Calculated properties

- [Te(C2HO4)(OH)3](aq), seesaw, singlet, ligand bound by 1 carboxyl O, protonated at carboxyl O; ligand, in any protonation state: oxalate: ωB97M-V/SMD//B3LYP-D4 with no outer waters Wiberg index of the tellurium–carboxyl oxygen bond 0.25, lowest Te–OH Wiberg bond index 0.73, maximum Te–OH Wiberg bond index 0.81